Simulation summary

[LAK on r2SCAN geometries] a-InGaZnO₄, O atom (bonded to 3 In and 1 Ga; 2.88 Å from the defect) at an O vacancy (charge +2; the missing O was bonded to 3 In and 1 Ga; nearest metals Ga at 2.2 Å, In at 2.2 Å, In at 2.3 Å, In at 2.6 Å and Ga at 3.4 Å) (remark: such values missed their lab check; a learned potential made the glass): C_Q (e²qQ/h) of ¹⁷O = 2.94 MHz